Ti-Nb-Al compound TiNb2Al9 (space group C2/m), (100) surface plane, 20.4 Å film by DFT (LDA) => electronic density of states near the Fermi level (within about 0.2 eV) 0.440 states/eV per atom
titanium palladium silicide (TiPdSi2) (space group P2_1/m), (010) surface plane, 7.0 Å film by DFT-PBEsol => electronic density of states near the Fermi level (within about 0.2 eV) 0.597 states/eV per atom
NiCoSbI(11-20) surface (space group P3m1), 3.9 Å film by DFT-PBEsol => electronic density of states near the Fermi level (within about 0.2 eV) 0.950 states/eV per atom
Cu2TlSe2 (space group I4/mmm) by DFT-PBE => electronic density of states near the Fermi level (within about 0.2 eV) 0.441 states/eV per atom
iridium cobalt silicide (IrCoSi4) (space group P4/mmm), (101) surface plane, 6.4 Å film by DFT-PBE => electronic density of states near the Fermi level (within about 0.2 eV) 0.486 states/eV per atom
Mn-Fe compound MnFe (space group P4/mmm), (110) surface plane, 6.9 Å film by DFT-PBE (remark: doubtful) => electronic density of states near the Fermi level (within about 0.2 eV) 1.786 states/eV per atom
nickel silicide (NiSi), (001)-oriented slab, about 11 Å thick, with Co for the outermost Ni by DFT (r2SCAN) => electronic density of states near the Fermi level (within about 0.2 eV) 0.336 states/eV per atom
La2HgPbSi2 (space group Imm2), (010) surface, 9.1 Å film by rev-vdW-DF2 => electronic density of states near the Fermi level (within about 0.2 eV) 0.442 states/eV per atom
TiW (space group Cmmm), (010) surface, 11.4 Å film by DFT-PBEsol => electronic density of states near the Fermi level (within about 0.2 eV) 1.437 states/eV per atom
Fe-Pt-Co compound Fe2PtCo (space group Pmmm), (110) surface plane, 6.3 Å film by rSCAN => electronic density of states near the Fermi level (within about 0.2 eV) 0.649 states/eV per atom, electron spin polarization in an energy window around EF -48.81 %, largest local spin magnetic moment μ_spin 3.172 μB
tungsten molybdenum silicide (WMoSi4), (100)-oriented slab, about 8 Å thick ({001} on the underlying tetragonal axes) by DFT (r2SCAN) => electronic density of states near the Fermi level (within about 0.2 eV) 0.417 states/eV per atom
Ti3CN2(100) surface (space group C2/m), 9.0 Å film by DFT-PBEsol => electronic density of states near the Fermi level (within about 0.2 eV) 0.410 states/eV per atom
Ni-Cu compound NiCu2 (space group C2/m), (110) surface plane, 4.9 Å film by DFT-PBE (remark: doubtful) => electronic density of states near the Fermi level (within about 0.2 eV) 0.970 states/eV per atom
FeB-type TiB(010) surface, 7.6 Å film by DFT (r2SCAN) => electronic density of states near the Fermi level (within about 0.2 eV) 0.566 states/eV per atom
Ni-Ag-Al compound NiAgAl2 (space group R-3m), (11-20) surface plane, 8.4 Å film by WC => electronic density of states near the Fermi level (within about 0.2 eV) 0.525 states/eV per atom
Mg-Sc-Ga compound MgSc2Ga2 (space group P4/mbm), (100) surface plane, 3.6 Å film by DFT (r2SCAN) (remark: doubtful) => electronic density of states near the Fermi level (within about 0.2 eV) 1.088 states/eV per atom
nickel indium antimonide (Ni3In2Sb2) (space group C2/m), (001) surface plane, 10.3 Å film by DFT (r2SCAN) => electronic density of states near the Fermi level (within about 0.2 eV) 0.554 states/eV per atom
Hf-Ni compound HfNi, (001)-oriented slab, about 8 Å thick by optB88-vdW => electronic density of states near the Fermi level (within about 0.2 eV) 0.837 states/eV per atom
indium gold antimonide (In2Au3Sb5) (space group R3m), (11-20) surface plane, 6.7 Å film by WC (remark: doubtful) => electronic density of states near the Fermi level (within about 0.2 eV) 0.268 states/eV per atom
hcp Ru(0001) surface (space group P6_3/mmc), 6.4 Å film by DFT (r2SCAN) => electronic density of states near the Fermi level (within about 0.2 eV) 0.900 states/eV per atom
Ti6CN5(010) surface (space group C2/m), 9.0 Å film by optB88-vdW => electronic density of states near the Fermi level (within about 0.2 eV) 0.425 states/eV per atom
rock-salt BiY(001) surface (space group Fm-3m), 19.0 Å film by DFT-PBE => electronic density of states near the Fermi level (within about 0.2 eV) 0.128 states/eV per atom
hcp Cu (space group P63/mmc), (0001) surface, 22.7 Å film by DFT (r2SCAN) => electronic density of states near the Fermi level (within about 0.2 eV) 0.325 states/eV per atom
NiCoGeSi(010) surface (space group Pmc2_1), 17.4 Å film by DFT-PBE => electronic density of states near the Fermi level (within about 0.2 eV) 0.358 states/eV per atom
L10 NiPd (space group P4/mmm), (110) surface, 9.4 Å film by DFT-PBE => electronic density of states near the Fermi level (within about 0.2 eV) 1.618 states/eV per atom, electron spin polarization in an energy window around EF -71.50 %, largest local spin magnetic moment μ_spin 0.867 μB
lanthanum carbide (LaC2), (110)-oriented slab, about 14 Å thick, with Ce for the outermost La by DFT-PBE => electronic density of states near the Fermi level (within about 0.2 eV) 1.112 states/eV per atom, electron spin polarization in an energy window around EF 64.03 %, largest local spin magnetic moment μ_spin 0.802 μB
cobalt nickel silicide (CoNiSi2) (space group Pmn2_1), (010) surface plane, 5.2 Å film by DFT (r2SCAN) => electronic density of states near the Fermi level (within about 0.2 eV) 0.855 states/eV per atom
Co-Pt compound CoPt (space group R-3m), (11-20) surface plane, 9.3 Å film by DFT-PBEsol => electronic density of states near the Fermi level (within about 0.2 eV) 1.185 states/eV per atom, electron spin polarization in an energy window around EF -66.00 %, largest local spin magnetic moment μ_spin 2.041 μB
hafnium titanium nitride (Hf2TiN3) (space group Immm) by vdW-DF2 => electronic density of states near the Fermi level (within about 0.2 eV) 0.384 states/eV per atom
Ba-Mn-Au compound BaMnAu2 (space group P4/mmm), (110) surface plane, 7.3 Å film by DFT-PBEsol => electronic density of states near the Fermi level (within about 0.2 eV) 0.651 states/eV per atom, electron spin polarization in an energy window around EF -42.91 %, largest local spin magnetic moment μ_spin 4.039 μB
Cu-Ga-Al compound Cu2GaAl2 (space group P3m1), (11-20) surface plane, 6.2 Å film by rev-vdW-DF2 (remark: doubtful) => electronic density of states near the Fermi level (within about 0.2 eV) 0.272 states/eV per atom
Au-Ag compound AuAg, (11-20)-oriented slab, about 7 Å thick, with Pt for the outermost Ag by DFT-PBE (remark: doubtful) => electronic density of states near the Fermi level (within about 0.2 eV) 0.359 states/eV per atom